Computed values

the gas-phase reaction YCp2F → YCp2 + F by ωB97M-V//PBE0-D3(BJ) (remark: not checked against measurements) → bond dissociation enthalpy (BDE) at 298 K 668.1 kJ/mol, ΔG_rxn at 298 K and 1 bar 631 kJ/mol, ΔG_rxn at 500 K and 1 bar 604 kJ/mol, ΔG_rxn at 700 K and 1 bar 578 kJ/mol
gas-phase reaction MnCp(C2H4)(CO)2 → MnCp(C2H4)(CO) + CO by ωB97M(2)//PBE0-D3(BJ) (remark: this method missed its lab check; far from the other functionals) → bond dissociation enthalpy (BDE) at 298 K 268.3 kJ/mol